PBEsol on HSE06 geometries gives the model's 6 Si atoms bonded to three Si and one O in the Si in a stack of SiO2/Si(001) system with nitrogen incorporation (remark: atoms' shifts narrowly missed their lab check; one small model of the interface; the frozen core made Si's shifts 12% too large in test molecules) a mean initial-state ΔBE(Si 2p) relative to the Si interior average of 0.50 eV, a lowest initial-state shift ΔE_B of the Si 2p level relative to its mean in the interior of the silicon of 0.29 eV and a Si 2p ΔBE_max (initial state, vs. Si-interior mean) of 0.73 eV. ωB97M-V//ωB97X-D3(BJ) gives the gas-phase dissociation InMe(dmp) → In(dmp) + CH3 (dmp: 3-dimethylaminopropyl) (remark: not checked against measurements) a bond cleavage energy at 0 K of 1.30 eV. HSE06-D3(BJ)//r2SCAN+rVV10 gives the etch step (*O)3TiF + HF(g) + H2O(g) → (*O)2TiF2···*OH + H2O(g) (HF adding across the Ti-O back bond, with H2O as the proton's relay; Ti in place of the reacting Si atom) on OH-terminated SiO2(101) (α-cristobalite, single silanols, 4.9 OH nm⁻²) (1.63 nm² slab model) a computed band gap of the thin slab before the reaction step, including surface states of 6.39 eV, a HOMO level of the slab before the etch step (E_vac = 0) of -9.16 eV, a LUMO level of the slab before the etch step (E_vac = 0) of -2.77 eV, a computed electronic gap of the thin slab model at the TS geometry, counting surface states of 5.99 eV, a computed E_LUMO − E_HOMO of the reacted thin slab (surface states counted, any gas product removed) of 5.82 eV and a top of the slab's occupied states relative to vacuum at the end of the step, with any evolved gas removed of -9.28 eV. r2SCAN meta-GGA predicts that off-center F_Ni in Ni2Si (dinickel silicide) (Pnma) (Ni 4c site with nearest-neighbor Si at 2.32 Å) has a relaxation volume V_rel calculated with a supercell of 192 lattice sites of 4.6 Å^3, a minimum interatomic distance between the defect atom and Si of 1.71 angstrom, a distance of the F defect atom from the centre of its site of 0.70 angstrom and a net atomic charge of the F defect atom from Bader analysis of -0.92 e. r2SCAN+rVV10 predicts that atomic iodine adsorbed on the clean (111) facet of Cu (1.14 adsorbates per nm²) has a length of the shortest adsorbate-to-surface I-Cu bond of 2.65 angstrom. r2SCAN-D4/SMD//B3LYP-D4 with no outer waters and a literature proton hydration energy predicts that the acid dissociation [TaF(OH)4(H2O)] ⇌ [TaF(OH)5]⁻ + H⁺ in water (remark: the same calculation in ωB97M-V/SMD missed its lab check; the method's mean absolute error on like measurements is 4.0 log units) has an acidity constant pK_a at 25 °C of 5.3. ωB97M-V//r2SCAN+rVV10 predicts that HfCl4-adsorbed hydroxylated wurtzite ZnO(0001) slab with 5.6 bridging OH/nm² (molecularly adsorbed at 0.92 per nm²) (remark: not checked against measurements; the slab has an unscreened polarization field; a bond of the surface opens) has an adsorption energy (negative if bound) of -3.83 eV. HSE06 + one-dimensional multiphonon theory predicts that the Mo interstitial in 4H-silicon carbide (total spin moment of 3 μB in the +3 charge state and 2 μB in the +2 charge state) (remark: the spin is unsure; the repulsion is overstated; such values missed their lab check badly, and real capture can be far faster) has a direct multiphonon hole capture cross-section at room temperature, charge state +2 of 2e-20 cm², a direct multiphonon hole capture cross-section at 150 K, charge state +2 of 8.1e-22 cm², a direct multiphonon hole capture cross-section at 450 K, charge state +2 of 8.5e-20 cm², a hole capture coefficient C_p at room temperature by direct multiphonon capture, initial charge state +2 of 1.8e-13 cm³/s and a thermal activation energy of σ_p near 300 K, hole capture by the defect in charge state +2 of 0.10 eV.